DFT results

At the LDA level, As substituting for Te in CdHg3Te4 in P-43m (12.5% As) (remark: doubtful) shows a total spin moment m_s of the cell of 0.002 μ_B and a largest single-site spin moment (m_max) of 0.000 μ_B.
According to PBEsol, the neutral Si vacancy in willemite-II Si₃N₄ (28 atoms per supercell) has a total spin moment m_s of the cell of 4 μ_B and a largest single-site spin moment (m_max) of 0.435 μ_B.
At the LDA level, a Nb-for-Zr substitution in ZrGeO₄ in I-4m2 (substitution level 1/5) (remark: doubtful: the moment doesn't fit the electron count, so bands are partly filled on this k-mesh) shows a total spin moment m_s of the cell of 0.774 μ_B and a largest single-site spin moment (m_max) of 0.405 μ_B.
According to r2SCAN+rVV10, a Mn-for-Cr substitution in CrF₂ in P2₁/c (1-in-12 doping, with -1.2% equibiaxial strain parallel to (100)) has a total spin moment m_s of the cell of 49 μ_B and a largest single-site spin moment (m_max) of 4.165 μ_B.
According to PBE, a Pb-for-Bi substitution in rhombohedral FeBiO₃ in R3c (substitution level 1/6) has a total spin moment m_s of the cell of 1 μ_B and a largest single-site spin moment (m_max) of 3.479 μ_B.
At the rev-vdW-DF2 level, a Br-for-Se substitution (next to 3 Zr) in ZrHfSe₄ in P-3m1 (+1.5% equibiaxial strain parallel to (0001), Br doping level 6.25%) (remark: doubtful) shows a total spin moment m_s of the cell of 0.334 μ_B and a largest single-site spin moment (m_max) of 0.056 μ_B.
At the PBEsol level, the neutral Sn vacancy (site 1 of 2) in SnSi₅ in Fmm2 (36 atoms per supercell) (remark: doubtful) shows a total spin moment m_s of the cell of 0.140 μ_B and a largest single-site spin moment (m_max) of 0.013 μ_B.
According to LDA, Sb substituting for Mo in 2H-MoSe2 in P63/mmc (1 in 8) (remark: doubtful: the moment doesn't fit the electron count, so bands are partly filled on this k-mesh) has a total spin moment m_s of the cell of 0.772 μ_B and a largest single-site spin moment (m_max) of 0.205 μ_B.
According to HSE06, V substituting for Hf (site 2 of 3) in Hf3ZrS7Se in P1 (1 in 6) (remark: doubtful) has a total spin moment m_s of the cell of 1 μ_B and a largest single-site spin moment (m_max) of 1.373 μ_B.
According to PBE+D3(BJ), a neutral Zr vacancy in HfZrN2Cl2 in R3m (24-atom cell) has a total spin moment m_s of the cell of 2 μ_B and a largest single-site spin moment (m_max) of 0.347 μ_B.
According to PBEsol, a neutral Al vacancy (site 2 of 3) in InAl3O6 in R3 (40-atom cell) has a total spin moment m_s of the cell of 3 μ_B and a largest single-site spin moment (m_max) of 0.231 μ_B.
According to HSE06, a P-for-Si substitution (site 5 of 9) in GeSi₃ in P3m1 (substitution level 1/27) (remark: doubtful) has a total spin moment m_s of the cell of 1 μ_B.
According to r²SCAN, the neutral Zr vacancy (site 2 of 2) in HfZr₂SiO₈ in Cmm2 (24 atoms per supercell) has a total spin moment m_s of the cell of 4.001 μ_B and a largest single-site spin moment (m_max) of 0.697 μ_B.
At the HSE06 level, a neutral P vacancy (next to 4 Al) in BAl3P2As2 in P3m1 (32-atom cell) (remark: doubtful) shows a total spin moment m_s of the cell of 0.500 μ_B and a largest single-site spin moment (m_max) of 0.040 μ_B.
At the r²SCAN level, a neutral Ga vacancy (site 4 of 6) in Ga3P2As in Cm (36-atom cell) shows a total spin moment m_s of the cell of 0.997 μ_B and a largest single-site spin moment (m_max) of 0.183 μ_B.
At the PBE level, a neutral native Cs interstitial in B2 CsI (32 atoms per supercell) (remark: doubtful: the moment doesn't fit the electron count, so bands are partly filled on this k-mesh) shows a total spin moment m_s of the cell of 0.750 μ_B and a largest single-site spin moment (m_max) of 0.014 μ_B.
At the PBE+D3(BJ) level, a Cd-for-Li substitution in AuLiS in Fddd (substitution level 1/8) (remark: doubtful: the moment doesn't fit the electron count, so bands are partly filled on this k-mesh) shows a total spin moment m_s of the cell of 0.568 μ_B and a largest single-site spin moment (m_max) of 0.243 μ_B.
At the r²SCAN level, F substituting for O (next to 3 Ca and 3 Sr) in Sr2CaO3 in P-3m1 (under -2.4% of biaxial strain in the (0001) plane ({111} on the underlying cubic axes), 1 in 12) (remark: doubtful) shows a total spin moment m_s of the cell of 0.000 μ_B and a largest single-site spin moment (m_max) of 0.000 μ_B.
According to LDA, the neutral Cr vacancy in CrCuS₂ in R3m (+3% biaxial strain in the (0001) plane, 28-atom supercell) (remark: doubtful: the moment doesn't fit the electron count, so bands are partly filled on this k-mesh) has a total spin moment m_s of the cell of 15.15 μ_B and a largest single-site spin moment (m_max) of 2.578 μ_B.
According to PBE, a P-for-O substitution (site 1 of 2) in SnSiO₄ in C222₁ (substitution level 1/16) has a total spin moment m_s of the cell of 1 μ_B and a largest single-site spin moment (m_max) of 0.371 μ_B.
At the vdW-DF-cx level, a neutral Te vacancy (site 2 of 3) in Mo2SeTe3 in P3m1 (24-atom cell) (remark: doubtful) shows a total spin moment m_s of the cell of 0.122 μ_B and a largest single-site spin moment (m_max) of 0.044 μ_B.
At the rVV10 level, a Hg-for-Ga substitution (site 5 of 5) in AlGa₅In₂Se₈ in P3m1 (substitution level 1/20) (remark: doubtful: the moment doesn't fit the electron count, so bands are partly filled on this k-mesh) shows a total spin moment m_s of the cell of 0.552 μ_B and a largest single-site spin moment (m_max) of 0.032 μ_B.
At the PBE level, the neutral Ge vacancy in Ge₃Si₃N₈ in R3 (28 atoms per supercell) shows a total spin moment m_s of the cell of 4 μ_B.
According to LDA, a neutral Mg vacancy in chalcopyrite MgSiN2 in I-42d (32-atom cell) has a total spin moment m_s of the cell of 1.986 μ_B and a largest single-site spin moment (m_max) of 0.300 μ_B.